Calculated properties

PET-OMat-S (machine-learned potential) predicts that IrNi$_{4}$Ag$_{3}$ (space group P3m1) has a bulk modulus K of 152 GPa.